Calculated properties

C8H8ClNO in Cc by r2SCAN+rVV10 -> calculated minimum direct band gap 3.83 eV
O6SnSrTe in P-31c by r2SCAN shifted to the HSE06 gap -> refractive index extrapolated to infinite wavelength 1.78, high-frequency dielectric constant 3.18, optical constant n at 589 nm 1.81, double refraction at long wavelengths 0.047, optical anisotropy Δn (589 nm) 0.050, Abbe number Vd 46
Sr-Pd-Au compound Sr6PdAu in R-3 by DFT-r2SCAN -> net spin moment μS from a spin-orbit calculation 0.42 μB per formula unit
Co3Ir in I4/mmm by DFT-r2SCAN -> dNN(Co–Co) 2.56 angstrom, shortest Co–Ir bond length 2.56 angstrom
Mg-Pt-Al compound MgPt4Al3 in Pmma by DFT-r2SCAN -> volume 15 A^3/atom
Br5Rb2STa in I4mm by r2SCAN+rVV10 -> single-crystal elastic constant C11 36.3 GPa, single-crystal elastic constant C12 6.3 GPa, single-crystal elastic constant C13 12.5 GPa, single-crystal elastic constant C33 24.6 GPa, single-crystal elastic constant C44 11.6 GPa, single-crystal elastic constant C66 4.9 GPa
Sr2MnInS5 in Cmc21 by DFT-r2SCAN -> ⟨q_Bader⟩(Sr) 1.55 e, ⟨q_Bader⟩(Mn) 1.32 e, ⟨q_Bader⟩(In) 1.33 e, ⟨q_Bader⟩(S) -1.15 e
V3Te4Se2 in C2/m by r2SCAN+rVV10 -> shortest V–Se bond length 2.46 angstrom, shortest V–Te bond length 2.58 angstrom
cesium silver lead chloride (CsAgPb2Cl6) in P1 by DFT-HSE06 -> calculated minimum direct band gap 3.81 eV, calculated fundamental gap including spin–orbit effects 2.73 eV, calculated direct gap Eg,dir with spin-orbit coupling included 2.85 eV
potassium copper palladium fluoride (K2CuPdF6) in I4/mmm by DFT-r2SCAN -> E_f -2.2 eV per atom
manganese palladium arsenide (MnPdAs) in Pnma by DFT-r2SCAN -> electric field gradient Vzz at Mn 1.31 ×10²¹ V/m², ηQ(Mn) 0.51, modulus of the manganese nuclear quadrupole coupling e²Qq/h 10.5 MHz, highest zero-field quadrupole resonance frequency of the Mn nuclei 3.00 MHz, electric field gradient Vzz at As 2.96 ×10²¹ V/m², ηQ(As) 0.37
Pt-Ag compound Pt3Ag in R-3m by DFT-r2SCAN -> unscreened Drude ħω_p 6.84 eV, lowest bare plasma energy over all polarisations 4.15 eV, −Re(ε)/Im(ε) at a wavelength of 633 nm 0.79, fraction of incident sunlight absorbed by an opaque specimen 25 %, visible light transmittance of a 10 nm film 23 %, width of the hyperbolic region 0.00 eV
Ti2MoNi9 in P4/mmm by DFT-r2SCAN -> ε2 at 0.5 eV excluding the intraband (Drude) term 45, ε2 at 0.75 eV excluding the intraband (Drude) term 28, ε2 at 1 eV excluding the intraband (Drude) term 34, ε2 at 1.25 eV excluding the intraband (Drude) term 44, ε2 at 1.5 eV excluding the intraband (Drude) term 46, ε2 at 2 eV excluding the intraband (Drude) term 51
magnesium manganese oxide (MgMn6O12) in Cc by r2SCAN+U -> Mn 3d orbital occupancy per atom 4.8, band center ε_3d − E_VBM of occupied Mn states -3.94 eV, O 2p orbital occupancy per atom 5.0, band center ε_2p − E_VBM of occupied O states -3.34 eV
Ti-Rh-Ir-Ga compound TiRhIrGa in F-43m by DFT-r2SCAN -> ε2 at 3 eV excluding the intraband (Drude) term 19, ε2 at 5 eV excluding the intraband (Drude) term 11
digallium pentatelluride in Cmc21 by r2SCAN+rVV10 -> band center ε_5p − E_VBM of occupied Te states -2.57 eV
Ca3Pt8Ga in R3m by DFT-r2SCAN -> electric field gradient Vzz at Ga -5.41 ×10²¹ V/m², ηQ(Ga) 0.00, modulus of the gallium nuclear quadrupole coupling e²Qq/h 22.4 MHz, highest zero-field quadrupole resonance frequency of the Ga nuclei 11.2 MHz
CaO4Y in Cm by r2SCAN shifted to the HSE06 gap -> refractive index extrapolated to infinite wavelength 1.84, high-frequency dielectric constant 3.40, optical constant n at 589 nm 1.96, double refraction at long wavelengths 0.197, optical anisotropy Δn (589 nm) 0.256, lowest photon energy with direct absorption coefficient α_dir ≥ 1 μm⁻¹ 2.43 eV
manganese chromium tantalum oxide (MnCr2TaO8) in Cmmm by r2SCAN+U -> energy above the convex hull 32 meV/atom, D_calc 6.39 g/cc, ΔHf (incl. SOC) -2.383 eV per atom
Y-Fe-Ga compound Y3Fe2Ga9 in Immm by DFT-r2SCAN -> electric field gradient Vzz at Fe -3.80 ×10²¹ V/m², ηQ(Fe) 0.52
C12H12N8NiO in P-1 by r2SCAN+rVV10 -> shortest O–H bond length 0.98 angstrom, shortest C–H bond length 1.07 angstrom, shortest C–N bond length 1.16 angstrom, dNN(N–N) 1.35 angstrom, shortest Ni–C bond length 1.83 angstrom, shortest Ni–N bond length 2.05 angstrom
silver indium fluoride (Ag4InF8) in R-3m by DFT-r2SCAN -> E_f -1.6 eV per atom
Sc-Fe-Rh compound Sc6Fe2Rh in Immm by DFT-r2SCAN -> Sc 3d orbital occupancy per atom 1.9, Sc 3d-band center vs. EF (occupied states) -1.52 eV, Fe 3d orbital occupancy per atom 6.9, Fe 3d-band center vs. EF (occupied states) -2.34 eV, Rh 4d orbital occupancy per atom 8.4, Rh 4d-band center vs. EF (occupied states) -2.76 eV
Cl2IRb3 in P-3m1 by r2SCAN shifted to the HSE06 gap+SOC -> lowest photon energy with direct absorption coefficient α_dir ≥ 1 μm⁻¹ 4.87 eV, calculated onset–gap separation (E_onset − E_gap) 0.39 eV, lowest photon energy with direct absorption coefficient α_dir ≥ 10 μm⁻¹ 6.02 eV, direct absorption coefficient at 589 nm 0.00 per μm, ideal solar conversion efficiency of a 0.5 micron thick PV cell without phonon-assisted absorption 0.0 %